K$_2$ZnTe$_2$O$_6$ (R-3m); r²SCAN; calculated direct gap E$_g$^dir: 4.20 eV
BiYCI$_2$ (P3m1); r2SCAN with spin-orbit coupling; r²SCAN bandgap E$_g$ with SOC: 0.63 eV; topologically nontrivial band gap (r2SCAN): 0.00 eV
Ga2SnCl8 (C2/m); HSE06; calculated direct gap E$_g$^dir: 4.57 eV
ScKO$_2$ (R-3m); r²SCAN; formation energy per atom: -3.02 eV per atom